Calculated properties

Calculations on Ba2MnV2O8(OH) [P21/m] (at 300 K) with r2SCAN+U yield a size of cubic forces relative to harmonic forces in per cent for classical thermal motion of 16, a four-phonon percentage of the total scattering rate of heat-carrying phonons of 20 and a percentage contribution of tunneling to thermal conductivity of 25. With r2SCAN meta-GGA, we obtain for MoO3 [Pc] (at 600 K) a size of cubic forces relative to harmonic forces in per cent for classical thermal motion of 20, a four-phonon percentage of the total scattering rate of heat-carrying phonons of 18 and a percentage contribution of tunneling to thermal conductivity of 28. Calculations on rhombohedral Mg$_{2}$InSbO$_{6}$ [R3] (absolute temperature 600 K) with r2SCAN meta-GGA yield a size of cubic forces relative to harmonic forces in per cent for classical thermal motion of 20, a four-phonon percentage of the total scattering rate of heat-carrying phonons of 7 and a percentage contribution of tunneling to thermal conductivity of 9. Calculations on monoclinic KLa$_{2}$TaO$_{6}$ [C2/m] (absolute temperature 600 K) with r2SCAN meta-GGA yield a size of cubic forces relative to harmonic forces in per cent for classical thermal motion of 21, a four-phonon percentage of the total scattering rate of heat-carrying phonons of 8 and a percentage contribution of tunneling to thermal conductivity of 24. Calculations on trigonal SrTaAsO$_{6}$ [P312] (absolute temperature 300 K) with r2SCAN meta-GGA yield a size of cubic forces relative to harmonic forces in per cent for classical thermal motion of 13, a four-phonon percentage of the total scattering rate of heat-carrying phonons of 6 and a percentage contribution of tunneling to thermal conductivity of 4. Calculations on monoclinic MgFeF$_{5}$ [P2$_{1}$/c] (absolute temperature 300 K) with r2SCAN+U yield a size of cubic forces relative to harmonic forces in per cent for classical thermal motion of 19, a four-phonon percentage of the total scattering rate of heat-carrying phonons of 14 and a percentage contribution of tunneling to thermal conductivity of 38. Calculations on hexagonal ZnWN$_{2}$ [P6$_{3}$/mmc] (absolute temperature 600 K) with r2SCAN meta-GGA yield a size of cubic forces relative to harmonic forces in per cent for classical thermal motion of 16, a four-phonon percentage of the total scattering rate of heat-carrying phonons of 31 and a percentage contribution of tunneling to thermal conductivity of 4. With r2SCAN meta-GGA, we obtain for monoclinic SrAl$_{2}$TeO$_{6}$ [C2/c] (absolute temperature 600 K) a size of cubic forces relative to harmonic forces in per cent for classical thermal motion of 21, a four-phonon percentage of the total scattering rate of heat-carrying phonons of 11 and a percentage contribution of tunneling to thermal conductivity of 19. Calculations on cubic Na$_{4}$Ga$_{3}$Si$_{3}$O$_{12}$Br [P$\bar{4}$3n] (absolute temperature 300 K) with r2SCAN meta-GGA yield a size of cubic forces relative to harmonic forces in per cent for classical thermal motion of 15, a four-phonon percentage of the total scattering rate of heat-carrying phonons of 18 and a percentage contribution of tunneling to thermal conductivity of 15. With r2SCAN+rVV10, we obtain for rhombohedral KPt$_{2}$Se$_{3}$ [R$\bar{3}$m] (absolute temperature 600 K) a size of cubic forces relative to harmonic forces in per cent for classical thermal motion of 25, a four-phonon percentage of the total scattering rate of heat-carrying phonons of 18 and a percentage contribution of tunneling to thermal conductivity of 8. With r2SCAN meta-GGA, we obtain for orthorhombic La$_{2}$WO$_{6}$ [P2$_{1}$2$_{1}$2$_{1}$] (absolute temperature 600 K) a size of cubic forces relative to harmonic forces in per cent for classical thermal motion of 21, a four-phonon percentage of the total scattering rate of heat-carrying phonons of 11 and a percentage contribution of tunneling to thermal conductivity of 39. Calculations on wurtzite BeTe [P6$_{3}$mc] (absolute temperature 600 K) with r2SCAN meta-GGA yield a size of cubic forces relative to harmonic forces in per cent for classical thermal motion of 24, a four-phonon percentage of the total scattering rate of heat-carrying phonons of 27 and a percentage contribution of tunneling to thermal conductivity of 0.00. Calculations on orthorhombic TiSe$_{5}$ [Cmcm] (absolute temperature 300 K) with r2SCAN+rVV10 yield a size of cubic forces relative to harmonic forces in per cent for classical thermal motion of 18, a four-phonon percentage of the total scattering rate of heat-carrying phonons of 9 and a percentage contribution of tunneling to thermal conductivity of 4. With r2SCAN+rVV10, we obtain for monoclinic TaS$_{4}$ [C2/c] (absolute temperature 300 K) a size of cubic forces relative to harmonic forces in per cent for classical thermal motion of 16, a four-phonon percentage of the total scattering rate of heat-carrying phonons of 12 and a percentage contribution of tunneling to thermal conductivity of 2. Calculations on tetragonal Ag$_{2}$CdO$_{4}$ [I4$_{1}$/amd] (absolute temperature 300 K) with r2SCAN meta-GGA yield a size of cubic forces relative to harmonic forces in per cent for classical thermal motion of 18, a four-phonon percentage of the total scattering rate of heat-carrying phonons of 8 and a percentage contribution of tunneling to thermal conductivity of 5. With r2SCAN+rVV10, we obtain for orthorhombic GeS [Pnma] (absolute temperature 600 K) a size of cubic forces relative to harmonic forces in per cent for classical thermal motion of 25, a four-phonon percentage of the total scattering rate of heat-carrying phonons of 15 and a percentage contribution of tunneling to thermal conductivity of 8. Calculations on stillwellite-type BaBPO$_{5}$ (absolute temperature 300 K) with r2SCAN meta-GGA yield a size of cubic forces relative to harmonic forces in per cent for classical thermal motion of 13, a four-phonon percentage of the total scattering rate of heat-carrying phonons of 19 and a percentage contribution of tunneling to thermal conductivity of 15. With r2SCAN+rVV10, we obtain for SrBi2Se4 [R-3m] (at 300 K) a size of cubic forces relative to harmonic forces in per cent for classical thermal motion of 21, a four-phonon percentage of the total scattering rate of heat-carrying phonons of 8 and a percentage contribution of tunneling to thermal conductivity of 9. Calculations on tetragonal CuGa$_{2}$AsSe$_{2}$ [I$\bar{4}$m2] (absolute temperature 300 K) with r2SCAN meta-GGA yield a size of cubic forces relative to harmonic forces in per cent for classical thermal motion of 19, a four-phonon percentage of the total scattering rate of heat-carrying phonons of 13 and a percentage contribution of tunneling to thermal conductivity of 1. With r2SCAN meta-GGA, we obtain for cubic AgAl$_{5}$S$_{8}$ [F$\bar{4}$3m] (absolute temperature 600 K) a size of cubic forces relative to harmonic forces in per cent for classical thermal motion of 23, a four-phonon percentage of the total scattering rate of heat-carrying phonons of 12 and a percentage contribution of tunneling to thermal conductivity of 27. With r2SCAN meta-GGA, we obtain for tetragonal YAcO2Se [#99] (at 300 kelvin) a size of cubic forces relative to harmonic forces in per cent for classical thermal motion of 14, a four-phonon percentage of the total scattering rate of heat-carrying phonons of 5 and a percentage contribution of tunneling to thermal conductivity of 1. Calculations on tetradymite-type Sb2Te2Se [R-3m] (at 300 K) with r2SCAN+rVV10 yield a size of cubic forces relative to harmonic forces in per cent for classical thermal motion of 19, a four-phonon percentage of the total scattering rate of heat-carrying phonons of 10 and a percentage contribution of tunneling to thermal conductivity of 9. Calculations on AgGaSeS [I212121] (at 300 K) with r2SCAN meta-GGA yield a size of cubic forces relative to harmonic forces in per cent for classical thermal motion of 22, a four-phonon percentage of the total scattering rate of heat-carrying phonons of 26 and a percentage contribution of tunneling to thermal conductivity of 25. With r2SCAN meta-GGA, we obtain for triclinic SrBi$_{6}$O$_{4}$(PO$_{4}$)$_{4}$ [P$\bar{1}$] (absolute temperature 300 K) a size of cubic forces relative to harmonic forces in per cent for classical thermal motion of 13, a four-phonon percentage of the total scattering rate of heat-carrying phonons of 15 and a percentage contribution of tunneling to thermal conductivity of 36.